Within r²SCAN+rVV10, bis(ethylcyclopentadienyl)ruthenium adsorbed on a full inhibitor layer of aniline (bound by aniline + OH* → C6H6N* + H2O; 4.6 per nm²) on hydroxylated m-HfO2(-111) (2.3 terminal OH/nm², 2.3 bridging OH/nm²) (slab cell with a surface area of 1.31 nm²) (remark: not checked against measurements) is found to have a molecular adsorption energy (negative if bound) of -0.63 eV.